Calculated properties

compound & space group & theory & remark & result \\
\hline
ThPd$_{2}$Si$_{2}$ & #139 & r2SCAN & - & formation energy -0.96 eV/atom \\
Ti$_{3}$MoPd$_{2}$ & #65 & r2SCAN & - & states at the Fermi level per eV per atom of its element (Ti 3d) 1.19; states at the Fermi level per eV per atom of its element (Mo 4d) 0.29; states at the Fermi level per eV per atom of its element (Pd 4d) 0.35 \\
Pd5B & P21/c & r2SCAN & metallic, and in good metals electrons carry most of the heat & bulk over shear modulus 3.96; longitudinal sound speed 4.61 km/s; transverse sound speed 2.01 km/s; mean sound speed 2.27 km/s; Debye temperature 281 K; minimum lattice thermal conductivity 0.83 W/(m K) \\
GaI2Cl & P-1 & r2SCAN+rVV10 & - & volume 37.1 Å³/atom \\